{"compound": "gas-phase HI activation by RhCl(CO)2 through oxidative addition to yield RhHClI(CO)2", "method": "transition-state theory with Eckart tunneling on r²SCAN-D4//ωB97X-D3(BJ)", "remark": "the same calculation in ωB97M-V missed its lab check on rates; in ωB97M-V at 300 °C it's limited by collisions, so only an upper bound; overstated, as the saddle lies below the reactants; may be far slower at low pressure", "log10 k_HPL at 100 °C (k in cm³/molecule/s)": -9.6, "log10 k_HPL at 200 °C (k in cm³/molecule/s)": -9.6, "log10 k_HPL at 300 °C (k in cm³/molecule/s)": -9.5, "log10 k_HPL at 400 °C (k in cm³/molecule/s)": -9.6}
{"compound": "neutral Cr atom interacting with a neutral Kr atom in vacuum", "system": "lowest electronic state found, relative to the separate atoms", "method": "scalar-relativistic LDA", "remark": "not checked against measurements", "interaction energy at a separation of 1.2 Å [eV]": 51.16, "interaction energy at a separation of 1.3 Å [eV]": 33.82, "interaction energy at a separation of 1.4 Å [eV]": 22.47, "interaction energy at a separation of 1.5 Å [eV]": 14.93, "interaction energy at a separation of 1.6 Å [eV]": 9.895, "interaction energy at a separation of 1.8 Å [eV]": 4.379}
{"compound": "amorphous mixed oxide of indium, gallium and zinc in the atomic proportions 2:1:1", "system": "O atom (bonded to 1 In and 2 Ga; 2.87 Å from the defect) at interstitial H (charge +1; as a hydroxyl; nearest metals In at 2.6 Å, In at 2.8 Å, In at 2.8 Å, In at 3.0 Å and Ga at 3.1 Å)", "method": "HSE06 on r²SCAN geometries", "remark": "such values missed their lab check; a learned potential made the glass", "¹⁷O quadrupolar coupling constant C_Q [MHz]": 6.63}
{"compound": "additional Cl atom in a-Ru50Ta50", "system": "in one cell, at the highest saddle of the easiest endless path, with nearby atoms Ta 2.32, Ta 2.33, Ru 2.48, Ta 2.48, Ru 2.59, Ta 2.71 Å away, without zero-point energy", "method": "r2SCAN", "remark": "not checked against measurements; for H in metallic glasses such barriers are mostly above the measured ones; a learned potential made the glass", "activation energy of permeability (per atom, from Cl2 gas) [eV]": 3.04, "Ea for diffusion [eV]": 2.23}